{"compound": "rhombohedral GdLuAsS", "space_group": "No. 160", "method": "r²SCAN", "bulk modulus B [GPa]": 89}
{"compound": "(H2O2)(Cl2)2", "space_group": "P21/c", "method": "r²SCAN+D4", "E_form [eV atom⁻¹]": -0.31}
{"compound": "tetragonal Sc4CSb2", "space_group": "No. 139", "system": "without spin polarization", "method": "r²SCAN", "crystal density [g/cc]": 4.93, "cohesive energy [eV atom⁻¹]": 5.11, "N(EF) [per eV per atom]": 0.976}
{"compound": "orthorhombic Cd2SeS2I2", "space_group": "No. 38", "method": "HSE", "calculated min. direct gap [eV]": 2.20, "crystal density [g/cc]": 3.97}
{"compound": "tetragonal Na3NiH5", "space_group": "No. 107", "method": "r²SCAN", "average volume per atom [Å3/atom]": 10.8}
{"compound": "cubic LaTh4Sb12", "space_group": "No. 204", "method": "r²SCAN", "average volume per atom [Å3/atom]": 37.1}
{"compound": "trigonal ZnHfN2", "space_group": "No. 156", "method": "GGA-PBEsol", "calculated min. direct gap [eV]": 2.48}
{"compound": "trigonal Sc6Hg2B", "space_group": "No. 164", "method": "r²SCAN", "E_form [eV atom⁻¹]": -0.33}
{"compound": "hexagonal KPt2Bi", "space_group": "No. 194", "method": "r²SCAN", "E_form [eV atom⁻¹]": -0.16}
{"compound": "rhombohedral TlCl3", "space_group": "No. 167", "experimental value": "TlCl3 (C2/m): density = 4.7 g/cm³ (298 K), cohesive energy = 2.23 eV per atom (heats of formation)", "method": "r²SCAN", "crystal density [g/cc]": 4.85, "signed distance to the hull of all other phases (positive above) [meV/atom]": 54, "cohesive energy [eV atom⁻¹]": 2.32}
{"compound": "monoclinic CdZnPN3", "space_group": "No. 9", "method": "HSEsol", "average volume per atom [Å3/atom]": 11.2}
{"compound": "orthorhombic HfONH", "space_group": "No. 62", "method": "r²SCAN+D4", "crystal density [g/cc]": 9.47, "signed distance to the hull of all other phases (positive above) [meV/atom]": 58}